Simulation summary

Formula & Space group & Case & Method & Remark & ¹⁷⁷Hf Fermi contact hyperfine interaction [MHz] & ¹⁷⁷Hf anisotropic hyperfine parameter b (A∥ = a + 2b) [MHz] \\
\hline
monoclinic HfO2 & P21/c & Zr on Hf's site next to interstitial O, charge +1, spin 1/2, about C1 symmetry, nucleus: Hf with 8 O at 2.04 to 2.78 Å, 2.78 Å from the atom with the most spin & DFT-HSE06 & this charge is never the stable one; the isotropic part lacks core polarization & 4.61 & 1.77 \\